Calculated properties

trigonal Sm2O2Se(01-11)/trigonal Si3N4(10-10)
functional: r²SCAN+rVV10 with HSE06 band edges
remark: 4f levels left out
VBM of Sm2O2Se relative to Si3N4: 0.183 eV
CBM of Sm2O2Se relative to Si3N4: -2.99 eV

Fm-3m PbTe(100) on R-3m NaHF2(01-12)
functional: r²SCAN+rVV10 with HSE06 band edges
VBM of PbTe relative to NaHF2: 5.13 eV
CBM of PbTe relative to NaHF2: -3.89 eV

hexagonal YCuO2(11-22)/cubic CdS(110), lattice match 2
functional: r²SCAN+rVV10 with HSE06 band edges
VBM of YCuO2 relative to CdS: 0.425 eV
CBM of YCuO2 relative to CdS: 2.24 eV

Pbam Ca2SnO4(010) on Cmc21 Mg2PN3(100)
functional: r²SCAN+rVV10 with HSE06 band edges
VBM of Ca2SnO4 relative to Mg2PN3: -2.17 eV
CBM of Ca2SnO4 relative to Mg2PN3: -2.84 eV

R-3m Bi2Te2S(0001) on R-3m SnSb2Te4(0001)
functional: r²SCAN+rVV10 with HSE06 band edges
VBM of Bi2Te2S relative to SnSb2Te4: -0.570 eV
CBM of Bi2Te2S relative to SnSb2Te4: -0.555 eV

tetragonal Ba2ZnN2(101)/hexagonal In2Se3(10-10)
functional: r²SCAN+rVV10 with HSE06 band edges
VBM of Ba2ZnN2 relative to In2Se3: 1.17 eV
CBM of Ba2ZnN2 relative to In2Se3: 0.487 eV

cubic CsPbBr3(100)/orthorhombic SrZrO3(010)
functional: r²SCAN+rVV10 with HSE06 band edges
VBM of CsPbBr3 relative to SrZrO3: 2.99 eV
CBM of CsPbBr3 relative to SrZrO3: -1.29 eV

cubic CsPbBr3(100)/spinel ZnCr2O4(100)
functional: r²SCAN+rVV10 with HSE06 band edges
VBM of CsPbBr3 relative to ZnCr2O4: 1.50 eV
CBM of CsPbBr3 relative to ZnCr2O4: -1.74 eV

trigonal BaSb2O6(11-20)/TiO2(100) (P42/mnm)
functional: r²SCAN+rVV10 with HSE06 band edges
VBM of BaSb2O6 relative to TiO2: -1.51 eV
CBM of BaSb2O6 relative to TiO2: -0.0209 eV

chalcopyrite MgGeP2(001)/orthorhombic YCuS2(100)
functional: r²SCAN+rVV10 with HSE06 band edges
VBM of MgGeP2 relative to YCuS2: 0.484 eV
CBM of MgGeP2 relative to YCuS2: -0.0817 eV

tetragonal MgF2(110)/orthorhombic YBO3(100)
functional: r²SCAN+rVV10 with HSE06 band edges
VBM of MgF2 relative to YBO3: -2.45 eV
CBM of MgF2 relative to YBO3: 0.0596 eV

orthorhombic Sb2Se3(101)/monoclinic ZnAs2(100)
functional: r²SCAN+rVV10 with HSE06 band edges
VBM of Sb2Se3 relative to ZnAs2: -0.899 eV
CBM of Sb2Se3 relative to ZnAs2: -0.438 eV